Calculated properties

At the r2SCAN molecular dynamics level, the recoil ejection of WCl from the surface of initially clean W(110) with 1.2 Cl atoms added per nm² (outward-normal kick to the whole WCl group incl. shared ligands, 10 W-W and 2 Cl-W bonds to the surface, W 1.91 Å below the highest atom, 0.85 nm² cell, 0 K, single trajectory at 11.95 eV recoil) shows a gain in potential energy (at 16.49 fs) of 1.32 eV, a gain in potential energy (at 34.4 fs) of 3.00 eV, a gain in potential energy (at 53.82 fs) of 4.54 eV, a gain in potential energy (at 74.73 fs) of 6.23 eV, a gain in potential energy (at 100.56 fs) of 7.56 eV and a gain in potential energy (at 135.76 fs) of 9.15 eV.
At the r2SCAN molecular dynamics level, one impact of a neutral 50 eV Ar atom on Mo(110) without adsorbates (0° off normal, aimed 0.1 Å from the center of the most open top-layer hollow, initial line of flight 1.56 and 1.72 Å from two top Mo atoms, T_sub = 0 K, depth w.r.t. the uppermost host atom (+ below, − above)) (remark: one trajectory, not a mean) shows a gain in potential energy (at 0.8 fs) of -0.03 eV, a gain in potential energy (at 5 fs) of 0.04 eV, a gain in potential energy (at 9.2 fs) of 0.40 eV, a gain in potential energy (at 13.4 fs) of 1.58 eV, a gain in potential energy (at 17.7 fs) of 5.47 eV and a gain in potential energy (at 22.4 fs) of 15.55 eV.
According to r2SCAN molecular dynamics, the recoil ejection of Cl from the surface of reconstructed a-Si3N4 surface with NH2 and NH groups, further modified with 3.4 HCl per nm² (kick along the outward normal to the Cl atom, which has no covalent bonds to the surface and lies 1.36 Å below the highest atom, 1.16 nm² cell at 0 K, one trajectory after a recoil of 5.67 eV) (remark: a learned potential made the glass) has a gain in potential energy (at 10.3 fs) of 0.20 eV, a gain in potential energy (at 19.3 fs) of 0.51 eV, a gain in potential energy (at 28.3 fs) of 0.85 eV, a gain in potential energy (at 38.8 fs) of 1.23 eV, a gain in potential energy (at 49.3 fs) of 1.58 eV and a gain in potential energy (at 59.8 fs) of 1.87 eV.
At the r2SCAN molecular dynamics level, the recoil ejection of N from the surface of (100) surface of TiN, initially bare, with 8.4 oxygen atoms added per square nanometer (10.14 eV primary knock-on atom N, 2.26 Å deeper than the outermost atom, 3 N–Ti bonds to the slab, directed along the normal toward vacuum, 0.71 nm² cell, 0 K, one simulation) shows a gain in potential energy (at 4.65 fs) of 1.23 eV, a gain in potential energy (at 9.81 fs) of 3.46 eV, a gain in potential energy (at 14.86 fs) of 4.88 eV, a gain in potential energy (at 23.07 fs) of 5.82 eV, a gain in potential energy (at 32.5 fs) of 6.50 eV and a gain in potential energy (at 52.29 fs) of 7.73 eV.
According to r2SCAN molecular dynamics, one impact of a neutral 25 eV F atom on Si(100)-(2×1):Cl with one Cl per dimer Si atom (incidence normal to the surface, impact site 0.1 Å from the uppermost Si atom, passing 0.75 Å from Cl sitting 1.9 Å above the top and 0.10 Å from Si sitting at the top, target at 0 K, depths relative to the host's topmost atom, positive down) (remark: one trajectory, not a mean) has a gain in potential energy (at 22.5 fs) of 0.68 eV, a gain in potential energy (at 27.7 fs) of 0.43 eV, a gain in potential energy (at 59.8 fs) of 5.53 eV, a gain in potential energy (at 138.5 fs) of 13.59 eV, a gain in potential energy (at 276.7 fs) of 9.61 eV and a gain in potential energy (at 363.2 fs) of 8.93 eV.
According to r2SCAN molecular dynamics, one impact of a neutral 35 eV Ar atom on (100) face of Si0.5Ge0.5 with a dimer reconstruction of 2×1 periodicity and one chemisorbed chlorine per dimer atom (normal incidence, aimed at a point 0.1 Å from the middle of the widest gap between the top atoms, trajectory passing 1.85 Å from a Ge atom 1.2 Å below the top and 0.23 Å from a Ge atom 2.5 Å below the top, slab at 0 K, depth measured down from the host's highest atom, negative above it) (remark: one trajectory, not a mean) has a gain in potential energy (at 1 fs) of -0.03 eV, a gain in potential energy (at 6 fs) of 0.03 eV, a gain in potential energy (at 11 fs) of 0.31 eV, a gain in potential energy (at 16 fs) of 0.87 eV, a gain in potential energy (at 21.1 fs) of 1.19 eV and a gain in potential energy (at 26.2 fs) of 0.93 eV.
At the r2SCAN molecular dynamics level, the recoil ejection of HfCl from the surface of hydroxylated monoclinic HfO2(001), with 7.6 bridging OH per nm², then modified (OH replaced by Cl: 1.9 per nm²) (T = 0 K, supercell area 1.06 nm², one trajectory following a 20.37 eV outward normal recoil of the whole HfCl species, with its Hf atom 2.25 Å deeper than the topmost atom and 5 Hf–O bonds to the surface) (remark: may be off, as the trajectory didn't conserve energy well) shows a gain in potential energy (at 301.93 fs) of 13.06 eV.
According to r2SCAN molecular dynamics, the recoil ejection of AlO from the surface of initially clean Al(111) with 21.8 O atoms added per nm² (outward-normal kick to the whole AlO group incl. shared ligands, 4 Al-Al, 3 Al-O and 2 O-Al bonds to the surface, Al 0.66 Å below the highest atom, 0.83 nm² cell, 0 K, single trajectory at 15.28 eV recoil) has a gain in potential energy (at 6.63 fs) of 1.52 eV, a gain in potential energy (at 13.69 fs) of 3.21 eV, a gain in potential energy (at 20.09 fs) of 4.94 eV, a gain in potential energy (at 28.7 fs) of 7.11 eV, a gain in potential energy (at 39.49 fs) of 8.97 eV and a gain in potential energy (at 50.92 fs) of 10.05 eV.
According to r2SCAN molecular dynamics, one impact of a neutral 25 eV Ar atom on bare Ge(100), with buckled dimers (p(2×2)) (incident along the normal, on a line that passes 1.00 Å from Ge 1.6 Å below the top and 1.57 Å from Ge 3.0 Å below the top, slab at 0 K, depths below the host's highest atom, negative above it) (remark: one trajectory, not a mean) has a gain in potential energy (at 510.6 fs) of 10.26 eV.
According to r2SCAN molecular dynamics, one impact of a neutral 50 eV Ar atom on Cu(111) without adsorbates (incidence angle 30° from the surface normal, impact parameters 0.53 and 1.92 Å to two top-layer Cu atoms, slab at 0 K, depth measured from the topmost host atom, positive inward) (remark: one trajectory, not a mean) has a gain in potential energy (at 149.7 fs) of 20.14 eV and a gain in potential energy (at 526.4 fs) of 7.32 eV.
At the r2SCAN molecular dynamics level, one impact of a neutral 25 eV Ar atom on α-quartz SiO2(0001) with 9.7 geminal silanols per nm² (incident along the normal, aimed at a point 0.1 Å from the highest Si atom, on a line that passes 1.36 Å from O at the top and 1.42 Å from O 0.2 Å below the top, slab at 0 K, depths below the host's highest atom, negative above it) (remark: the total energy wasn't well conserved; one trajectory, not a mean) shows a gain in potential energy (at 60.6 fs) of 12.93 eV, a gain in potential energy (at 84.6 fs) of 14.11 eV, a gain in potential energy (at 108.6 fs) of 12.98 eV, a gain in potential energy (at 132.6 fs) of 12.36 eV, a gain in potential energy (at 156.2 fs) of 9.61 eV and a gain in potential energy (at 197.2 fs) of 10.17 eV.
According to r2SCAN molecular dynamics, one impact of a neutral 25 eV Kr atom on single-layer WSe2 nanosheet (θ = 0°, impact point 0.1 Å from the topmost W, trajectory 1.84 Å and 1.87 Å from two uppermost Se atoms, T = 0 K, depth measured downward from the host's top atom, negative above it) (remark: one trajectory, not a mean) has a gain in potential energy (at 1.3 fs) of -0.03 eV, a gain in potential energy (at 9.8 fs) of 0.11 eV, a gain in potential energy (at 18.5 fs) of 1.06 eV, a gain in potential energy (at 27.5 fs) of 4.87 eV, a gain in potential energy (at 38 fs) of 13.12 eV and a gain in potential energy (at 40.7 fs) of 14.70 eV.